First-principles data

Calculations on a vanadium-for-hafnium substitution in an isolated 1T-phase HfSe₂ monolayer with HSE06 (remark: depends on the cell's size; a hybrid suits the metal reservoir poorly; not checked against measurements) yield a formation energy when neutral (from bcc V and hcp Hf) of 2.18 eV.
Calculations on a single N atom adsorbed on a suspended 2H-MoS₂ monolayer with HSE06 (remark: the same atoms are lower as another defect; not checked against measurements) yield an uncharged-defect formation energy (μ from N₂ gas) of 4.04 eV.
With r2SCAN+rVV10, we obtain for S-substitutional Mo in freestanding ML 2H-WS₂ (remark: not checked against measurements) an E_form (neutral, ref. bcc Mo and α-S) of 5.56 eV.
Calculations on the cross-layer V_Se–C_Se complex in freestanding single-layer 2H-WSe₂ with rev-vdW-DF2 (remark: a lower bound, as the guest's own compounds aren't counted; not checked against measurements) yield a neutral formation energy, W-rich, with C from graphite of 3.00 eV and a neutral formation energy, Se-rich, with C from graphite of 4.48 eV.